DFT results

Mg2Pt3O8 (R-3m); DFT (r2SCAN); theoretical direct band gap 2.21 eV; theoretical electronic band gap Eg with SOC included 2.18 eV
rhombohedral LiZnPO4 (lithium zinc phosphate) (R3); DFT (r2SCAN); modulus of rigidity (G) 32.0 GPa; modulus of elasticity in tension 85.5 GPa; Poisson's coefficient ν 0.34; density ρ 3.41 g/cm^3; bulk modulus B 86.4 GPa; universal anisotropy index A^U 0.50
monoclinic La3IrPt (C2/m); DFT (r2SCAN); D(EF) 0.67 per eV per atom
triclinic Gd3AlCrS7 (P1); DFT (r2SCAN); CB effective mass me* at 25° from the a* direction 6.4 m0; electron mass 13° off the [1−10] direction 8.1 m0; electron effective mass me* at 14° from the (001) normal 17 m0
triclinic FrNp3O9 (P-1); r2SCAN+U; EFG tensor eigenvalue Vzz for Fr 12.4 ×10²¹ V/m²; Fr-site field-gradient asymmetry parameter 0.17
orthorhombic MnTa2O6 (manganese tantalate) (Pbcn); hybrid DFT (HSE06); theoretical direct band gap 3.26 eV; theoretical electronic band gap Eg with SOC included 3.12 eV
tetragonal TiPd3Pt4 (I4/mmm); DFT (r2SCAN); bulk modulus B0 227 GPa
monoclinic La3Ag2In4 (C2/m); DFT (r2SCAN); bulk modulus B0 59 GPa
Cs2KZrF6 (R-3); DFT (r2SCAN); E_hull 42 meV atom⁻¹; cohesive energy Ec 4.64 eV per atom; density ρ 4.18 g/cm^3
rhombohedral Ac2AgUS6 (R3); r2SCAN+rVV10; density of states effective mass for electrons 8.0 m0; effective density of states at the conduction band edge at 300 K 5.7e+20 cm⁻³; spacing of the two lowest conduction bands in the spin channel of the CBM 0.05 eV; hole DOS effective mass 24 m0; 300 K effective density of valence-band states NV 2.9e+21 cm⁻³; separation of the two highest valence bands in the VBM spin channel 0.15 eV
monoclinic Cu3Nb(PO4)4 (Pm); DFT (r2SCAN); O 2p orbital occupancy per atom 5.0; band center ε_2p − EF of occupied O states -4.28 eV
rhombohedral Na3Mn3TaSe8 (R-3m); DFT (r2SCAN); saturation magnetic polarisation Js 0.44 T; spin polarization of the density of states at the Fermi level 100 %
orthorhombic Cs2BeGeSe4 (Fddd); hybrid DFT (HSE06); theoretical electronic band gap 2.9 eV
monoclinic Na4HgF7 (Cm); hybrid DFT (HSE06); theoretical electronic band gap 0.0 eV
orthorhombic Sr3SnN (Cmmm); r2SCAN+rVV10; interband imaginary permittivity ε″ at 3 eV 11; interband imaginary permittivity ε″ at 5 eV 5.1
Li2Mn3SbO8 (P-1), 121Sb Mössbauer spectrum; DFT (r2SCAN); average Mössbauer isomer shift (IS) referenced to InSb 7.48 mm/s
monoclinic CuOsBr6 (C2/m); r2SCAN+rVV10; formation energy -0.3 eV per atom
rhombohedral La2Pd6SnB (R-3m); DFT (r2SCAN); average interband contribution to Im(ε) in the 800–2500 nm range 28
monoclinic (NH4)3Fe(PO3F)2F2 (P2_1/m); r2SCAN+U+rVV10 shifted to the HSE06 gap; refractive index at 589 nm normal to the ab plane 1.56; real part of the refractive index for E ∥ a at 589 nm 1.58; refractive index at 589 nm for light polarized along b 1.60
monoclinic MgInVCl6 (C2); r2SCAN+U+rVV10; density of states effective mass for electrons 1.9 m0; effective density of states at the conduction band edge at 300 K 6.6e+19 cm⁻³; spacing of the two lowest conduction bands in the spin channel of the CBM 1.43 eV; energy offset to the CBM of the other spin channel 1.32 eV; hole mass 0.79 m0; hole DOS effective mass 0.65 m0
monoclinic RbZn4(BO3)3 (P2/c); r2SCAN + SOC; valence-band spin splitting 0.00 meV; valence-band linear Rashba/Dresselhaus spin-splitting coefficient 0.00 eV Å; SOC-induced conduction-band spin splitting 0.00 meV; SOC-induced spin-splitting parameter α (conduction band) 0.00 eV Å
orthorhombic Zr2AgN (Cmcm); DFT (r2SCAN); ωp 3.07 eV; square root of the mean-square Fermi velocity 3.97 ×10⁵ m/s; interconnect figure of merit ρλ 22.2 ×10⁻¹⁶ Ω m²; minimum unscreened plasma frequency 2.42 eV; maximum plasma energy ħω_p 3.39 eV; resistivity–mean free path product along the best axis 17.7 ×10⁻¹⁶ Ω m²
Y2Fe2Ni15 (R-3m); DFT (r2SCAN); saturation magnetic polarisation Js 0.66 T; spin polarization of the density of states at the Fermi level -68 %
CsHgF2 (P21/c); DFT (r2SCAN); mean Bader atomic volume of cesium 36.4 Å³; mean Bader atomic volume of mercury 27.3 Å³; mean Bader atomic volume of fluorine 17.4 Å³
RaSrP6 (Cm); r2SCAN shifted to the HSE06 gap; n(0) 3.11; electronic contribution to the dielectric constant 9.67; refractive index n (λ = 589 nm) 3.53; double refraction at long wavelengths 0.512; birefringence at a wavelength of 589 nm 0.407; direct optical absorption onset E_onset at 1 μm⁻¹ 1.18 eV
orthorhombic Y2NiPdAl4 (Amm2); DFT (r2SCAN); reflectance (λ = 450 nm) 51 %; reflectance (λ = 550 nm) 53 %; reflectance (λ = 633 nm) 57 %; reflectance (λ = 650 nm) 58 %
tetragonal NbMo2 (I4/mmm); DFT (r2SCAN); volume 16 Å3/atom
tetragonal CoNi2AgN (P4/mmm); DFT (r2SCAN); interband imaginary permittivity ε″ at 0.5 eV 48; interband imaginary permittivity ε″ at 0.75 eV 28; interband imaginary permittivity ε″ at 1 eV 28; interband imaginary permittivity ε″ at 1.25 eV 23; interband imaginary permittivity ε″ at 1.5 eV 16; interband imaginary permittivity ε″ at 2 eV 14
K2RaSnPo4 (I-42m); r2SCAN+rVV10 shifted to the HSE06 gap; refractive index perpendicular to the c axis at 589 nm 4.48; nc(589 nm) 3.85
monoclinic CaPa2Se6 (C2/m); r2SCAN+rVV10 shifted to the HSE06 gap; n(0) 2.53; electronic contribution to the dielectric constant 6.41; refractive index n (λ = 589 nm) 2.91; double refraction at long wavelengths 0.204; birefringence at a wavelength of 589 nm 0.341; direct optical absorption onset E_onset at 1 μm⁻¹ 2.40 eV
monoclinic CaRuO4F (C2/m); DFT (r2SCAN); Weiss temperature θW -23 K
triclinic La12SnGe4S28 (P1); DFT (r2SCAN); me* 3.30 m0